At the DFT (PBEsol) level, Al2CaGe2 in No. 164 shows a DOS within ~0.2 eV of EF of 0.121 states/eV per atom, a ħω_p (directional average) of 2.038 eV, an ab-plane unscreened plasma frequency of 2.242 eV, a directionally averaged resistivity–mean free path product of 63.20 10⁻¹⁶ Ω m², a basal-plane resistivity scaling figure of merit (ρ0λ) of 54.50 10⁻¹⁶ Ω m² and a product of resistivity and electron mean free path along the c direction of 92.83 10⁻¹⁶ Ω m².
According to DFT (r2SCAN), CsCl-type MgY has a DOS within ~0.2 eV of EF of 1.120 states/eV per atom, a ⟨vF⟩ of 3.435 10⁵ m/s, a Hill shear modulus of 27.16 GPa, an E_Hill of 67.53 GPa, an elastic stiffness constant C11 of 60.46 GPa and an elastic stiffness constant C12 of 35.52 GPa. When it is measured, the shear modulus is 26.8 GPa (Voigt average from measured stiffnesses), the C11 is 53.3 GPa and the C12 is 36.4 GPa.
At the DFT (PBE) level, AgIn in P-3m1 (remark: doubtful) shows a DOS within ~0.2 eV of EF of 0.298 states/eV per atom and a ⟨vF⟩ of 10.45 10⁵ m/s.
According to optB88-vdW, GaInPSb in No. 99 has a DOS within ~0.2 eV of EF of 0.391 states/eV per atom and a ⟨vF⟩ of 7.589 10⁵ m/s.
According to DFT (LDA), CuRuWTi in No. 99 has a DOS within ~0.2 eV of EF of 0.486 states/eV per atom and a ⟨vF⟩ of 3.652 10⁵ m/s.
According to DFT (PBEsol), MoTa2N3 in No. 187 (keeping the W2MoN3 lattice) has a DOS within ~0.2 eV of EF of 0.352 states/eV per atom, a ħω_p (directional average) of 4.289 eV, an ab-plane unscreened plasma frequency of 4.497 eV, a Drude ħω_p (c-axis component) of 3.839 eV, a directionally averaged resistivity–mean free path product of 12.53 10⁻¹⁶ Ω m² and a basal-plane resistivity scaling figure of merit (ρ0λ) of 11.48 10⁻¹⁶ Ω m².
According to DFT (r2SCAN), fcc platinum has a DOS within ~0.2 eV of EF of 1.741 states/eV per atom, a ⟨vF⟩ of 4.296 10⁵ m/s, a ħω_p (directional average) of 8.848 eV and a directionally averaged resistivity–mean free path product of 3.604 10⁻¹⁶ Ω m². In the lab, it shows a plasma energy of 5.15 eV (fcc, optical).
According to DFT (PBEsol), hexagonal rhenium diboride in No. 194 has a DOS within ~0.2 eV of EF of 0.211 states/eV per atom, a ħω_p (directional average) of 6.128 eV, an ab-plane unscreened plasma frequency of 4.575 eV, a Drude ħω_p (c-axis component) of 8.415 eV, a directionally averaged resistivity–mean free path product of 10.84 10⁻¹⁶ Ω m² and a basal-plane resistivity scaling figure of merit (ρ0λ) of 17.16 10⁻¹⁶ Ω m².